Calculated properties

O₉Se₃Zr (space group Cc) by r2SCAN shifted to the HSE06 gap → refractive index in the long-wavelength limit 1.84, high-frequency relative permittivity 3.37, index of refraction n for 589 nm light 1.87, birefringence in the long-wavelength limit 0.043, birefringence (λ = 589 nm) 0.048, Abbe no. 32
C₇H₇CoNO₆ (space group C2/c) by r2SCAN+rVV10 shifted to the HSE06 gap → refractive index in the long-wavelength limit 1.72, high-frequency relative permittivity 2.97, index of refraction n for 589 nm light 1.76, birefringence in the long-wavelength limit 0.328, birefringence (λ = 589 nm) 0.365, Abbe no. 26
Ag₃RbS₂ (space group C2/m) by r2SCAN shifted to the HSE06 gap → refractive index in the long-wavelength limit 2.54, high-frequency relative permittivity 6.44, index of refraction n for 589 nm light 2.70, birefringence in the long-wavelength limit 0.076, birefringence (λ = 589 nm) 0.180, threshold energy for direct absorption of 1 per micrometer 1.26 eV
Mn₄O₉Ta₂ (space group P-3c1) by r2SCAN+U shifted to the HSE06 gap → refractive index in the long-wavelength limit 2.07, high-frequency relative permittivity 4.29, index of refraction n for 589 nm light 2.13, birefringence in the long-wavelength limit 0.080, birefringence (λ = 589 nm) 0.089, Abbe no. 28
B₂Ba₃Se₆ (space group C2/m) by r2SCAN+rVV10 shifted to the HSE06 gap → refractive index in the long-wavelength limit 2.28, high-frequency relative permittivity 5.20, index of refraction n for 589 nm light 2.43, birefringence in the long-wavelength limit 0.288, birefringence (λ = 589 nm) 0.386, threshold energy for direct absorption of 1 per micrometer 2.70 eV
Cl₆InRb₂Y (space group P2₁/c) by r2SCAN+rVV10 shifted to the HSE06 gap → refractive index in the long-wavelength limit 1.76, high-frequency relative permittivity 3.10, index of refraction n for 589 nm light 1.80, birefringence in the long-wavelength limit 0.012, birefringence (λ = 589 nm) 0.012, Abbe no. 23
O₁₂PbU₄ (space group C2/m) by r2SCAN+U shifted to the HSE06 gap → refractive index in the long-wavelength limit 2.12, high-frequency relative permittivity 4.49, index of refraction n for 589 nm light 2.19, birefringence in the long-wavelength limit 0.027, birefringence (λ = 589 nm) 0.023, Abbe no. 21
MgRb₂S₄Ti (space group I-4) by r2SCAN+rVV10 shifted to the HSE06 gap → refractive index in the long-wavelength limit 2.05, high-frequency relative permittivity 4.21, index of refraction n for 589 nm light 2.17, birefringence in the long-wavelength limit 0.104, birefringence (λ = 589 nm) 0.126, Abbe no. 11